Calculated properties

amorphous InGaZnO4 bearing 6.9 OH groups per square nanometer, surface Ga atom (bonded to 4 O, and to N of the adsorbate; 0.9 Å below the adsorbate-free surface's top heavy atom) beside intact adsorbed SiH(NMe2)3, θ = 0.86 nm⁻²; HSE06 ΔSCF on r²SCAN+rVV10 geometries (remark: its lab check passed, but had no case like this; one small patch, and a learned potential made the glass; the surface is metastable, as it has a lower form; at best metastable, as a reacted form is lower); XPS chemical shift of Ga 2p3/2 from the substrate component 0.20 eV